Calculated properties

KBeCl3 in C2/m by r2SCAN+rVV10 => modulus of the beryllium nuclear quadrupole coupling e²Qq/h 0.305 MHz, highest NQR transition frequency for Be 0.173 MHz
CaLa₄Se₅ in No. 87 by r2SCAN+rVV10 => formation energy -2.3 eV/atom
Mg₃Au₄Al₇ in No. 12 by DFT (r2SCAN) => optical reflectivity R at 450 nm 71 %, optical reflectivity R at 550 nm 68 %, optical reflectivity R at 633 nm 68 %, optical reflectivity R at 650 nm 68 %
BaSn(OH)6 in P21/c, 119Sn Mössbauer spectrum by DFT (r2SCAN) => mean IS (vs. CaSnO₃ or SnO₂) 0.09 mm/s
LiBiCdF₆ in No. 163 by DFT (r2SCAN) => electron effective mass for density of states calculations 0.74 m_0, conduction-band effective DOS at 300 K 1.6e+19 per cm³, E_CB2 − E_CB1 0.79 eV, hole effective mass mh* 1.5 m_0, DOS effective mass m*_DOS (holes) 2.3 m_0, effective density of states for holes at T = 300 K 8.8e+19 per cm³
Cu2Au4Zn3 in C2/m by DFT (r2SCAN) => first-neighbor distance r(Au–Zn) 2.63 angstrom, first-neighbor distance r(Cu–Au) 2.68 angstrom
CsLaZn₂Br₈ in No. 148 by r2SCAN+rVV10 => E_hull 49 meV per atom, cohesive energy (E_coh) 3.27 eV/atom, crystallographic density Dx 4.36 g/cc
K₂Pt(NO₂)₄Br₂ in No. 14 by r2SCAN shifted to the HSE06 gap => long-wavelength index of refraction 1.92, clamped-ion dielectric permittivity ε(∞) 3.69, real refractive index (589 nm) 2.02, birefringence in the long-wavelength limit 0.171, birefringence at 589 nm 0.169, Abbe's number 11 [measured: K2Pt(NO2)4Br2 (phase not stated): refractive index 1.906 (single crystal, greatest principal value, isomer with Br trans to NO2)]
Ag2SnF7 in C2/c by DFT (r2SCAN) => shear modulus of elasticity 23.7 GPa, E-modulus 61.0 GPa, Poisson's ratio 0.29, crystallographic density Dx 5.76 g/cc, bulk modulus B 39.5 GPa, universal anisotropic index 1.7
Ca5Pa3N8 in R-3m by DFT (r2SCAN) => density of states at the Fermi energy 0.47 per eV per atom
LaSc₂Pt₄Al in No. 166 by DFT (r2SCAN) (remark: metallic, and in good metals electrons carry most of the heat) => ratio of bulk to shear moduli (K/G) 3.24, longitudinal speed of sound 3.70 km/s, shear wave velocity 1.73 km/s, Debye-averaged speed of sound 1.95 km/s, TD 216 K, glass limit of κ_lat 0.55 W/m-K
CuMg₁₄MnO₁₆ in No. 123 by hybrid DFT (HSE06) => maximum absolute site-projected moment within Mn spheres 4.00 μ_B, maximum absolute site-projected moment within Cu spheres 0.55 μ_B, maximum absolute site-projected moment within O spheres 0.11 μ_B